[r2SCAN meta-GGA] CeZnPN in R-3m: average electron effective mass = 4.40 m_e
[r2SCAN+U+rVV10] Na2MnCl6 in R-3, rhombohedral: average electron effective mass = 2.00 m_e
[r2SCAN meta-GGA] Nd2Fe2O3Se2 in I4/mmm, tetragonal: average electron effective mass = 25.00 m_e
[r2SCAN+rVV10] CaAl2(NH2)8 in Pc, monoclinic: average electron effective mass = 0.49 m_e
[r2SCAN+rVV10] CsRbInBr3 in Cmmm, orthorhombic: average electron effective mass = 0.79 m_e
[r2SCAN meta-GGA] SrCaPdO3 in Imm2, orthorhombic: average electron effective mass = 0.51 m_e
[r2SCAN meta-GGA] CaAuScS3 in Cmcm, orthorhombic: average electron effective mass = 0.72 m_e
[r2SCAN meta-GGA] Ca2LaNbO6 in R3, rhombohedral: average electron effective mass = 4.70 m_e
[r2SCAN+rVV10] BeAl2Po4 in I-4, tetragonal: average electron effective mass = 0.14 m_e
[r2SCAN meta-GGA] Ta4Pt5Sn5 in I-4, tetragonal: average electron effective mass = 1.00 m_e
[r2SCAN meta-GGA] Ce2BiCuS5 in Pnma, orthorhombic: average electron effective mass = 10.00 m_e
[r2SCAN+rVV10] C13H14Cl2SiZr in P-1, triclinic: average electron effective mass = 6.20 m_e